First-principles data

ZrPtSi2(010) surface (Pmc21), 6.9 Å slab by DFT-PBEsol -> N(E) within ~0.2 eV of EF 0.724 states/eV per atom